{"compound": "NbS2", "system": "2D sheet", "method": "r²SCAN", "workfunction [eV]": 5.40}
{"compound": "GeSeTe", "system": "sheet, -1% biaxial strain in its plane", "method": "vdW-DF-cx", "remark": "doubtful", "workfunction [eV]": 5.24}